{"formula": "vanadium molybdenum hydride VMoH", "sg": "Cm, #8", "xc": "AM05", "V/N [Å³/atom]": 10}
{"formula": "Mg4SnSi3N8", "sg": "P3m1, #156", "xc": "DFT-PBEsol", "V/N [Å³/atom]": 12}
{"formula": "PbSiGe2", "sg": "P3m1, #156", "xc": "PET-OMAD-S (machine-learned potential)", "V/N [Å³/atom]": 26}
{"formula": "Cd2ZnS2Se", "sg": "Imm2", "xc": "DFT-PBEsol", "V/N [Å³/atom]": 24}